{"formula": "orthorhombic Pb3SnS2Se2", "sg": "#25", "xc": "HSE06", "mean atomic volume [Å3/atom]": 27.6}
{"formula": "monoclinic CuZr", "sg": "#8", "case": "-1.5% [001] uniaxial strain", "xc": "r2SCAN", "mean atomic volume [Å3/atom]": 17.3}
{"formula": "hexagonal Zr2TeSe", "sg": "#187", "xc": "AM05", "electronic density of states near the Fermi level (within about 0.2 eV) [states/eV per atom]": 0.350, "Fermi-surface average of vF [10⁵ m/s]": 3.635}
{"formula": "monoclinic ScMnO3", "sg": "#14", "xc": "PBEsol", "remark": "not the ground state", "maximum local spin moment [μB]": 3.628, "expt.": "ScMnO3 (hexagonal YMnO3 type, P63cm): ordered moment 4 μB (for Mn, approximate, neutron diffraction)"}
{"formula": "tetragonal Pu", "sg": "#139", "xc": "PBEsol", "electronic density of states near the Fermi level (within about 0.4 eV) [states/eV per atom]": 3.139, "modulus of rigidity (Hill average) [GPa]": 26.57, "Hill Young's modulus EH [GPa]": 68.71, "maximum local spin moment [μB]": 4.085, "νH": 0.293, "polycrystalline longitudinal sound velocity [km/s]": 2.098, "expt.": "Pu (P21/m): Young's modulus 96.5 GPa (cast); Pu (monoclinic, P21/m): longitudinal speed of sound 2250 m/s (303 K); Pu (α, P21/m): shear modulus 42.7 GPa; Pu (α-Pu, P21/m): Poisson's ratio 0.18"}
{"formula": "monoclinic SnNi2SeS2", "sg": "#12", "xc": "PBEsol+DMFT", "largest paramagnetic-state d-shell local moment at long times [μB]": 0.474, "largest equal-time local magnetic moment of any d shell [μB]": 1.129, "effective mass enhancement": 1.502}
{"formula": "cubic ScCo2Sn", "sg": "#225", "xc": "SOGGA", "theoretical VBM–CBM gap [eV]": 0.00}
{"formula": "tetragonal MgPbP2", "sg": "#122", "case": "+2.4% [001] uniaxial strain", "xc": "r2SCAN", "mean atomic volume [Å3/atom]": 26.6}
{"formula": "wolframite-type MnMoO4", "sg": "P2/c", "case": "-0.75% biaxial strain in the (001) plane", "xc": "HSE06", "net magnetization [μ_B/atom]": 0.83}
{"formula": "monoclinic Sr2GeO2S2", "sg": "#12", "xc": "HSE12", "theoretical VBM–CBM gap [eV]": 3.70}
{"formula": "PbAl2S4", "sg": "I422", "xc": "HSE12s", "theoretical lowest direct bandgap [eV]": 3.255}
{"formula": "rhombohedral Zr2WTi2C5", "sg": "#166", "case": "under 12 GPa pressure", "xc": "HSE06", "electronic density of states near the Fermi level (within about 0.4 eV) [states/eV per atom]": 0.168}